DFT results

orthorhombic HfMn4B2 (hafnium manganese boride) (Cmmm) by r2SCAN → bulk modulus K 156 GPa
orthorhombic LuNiAl4 intermetallic (Cmcm) by r2SCAN → bulk modulus K 105 GPa
tetragonal Fe2Pt9Ga intermetallic (P4/mmm) by r2SCAN → bulk modulus K 246 GPa
Ta2CP (P63/mmc) by r2SCAN → bulk modulus K 252 GPa
Cu3Ag (Pmmn) by r2SCAN → bulk modulus K 140 GPa
rhombohedral ordered HgTe0.75S0.25 (R3m) by r²SCAN+rVV10 → bulk modulus K 46 GPa
tetragonal HfNiPd2 intermetallic (P4/mmm) by r2SCAN → bulk modulus K 196 GPa
orthorhombic Mg6AgIn5 intermetallic (Cmmm) by r2SCAN → bulk modulus K 51 GPa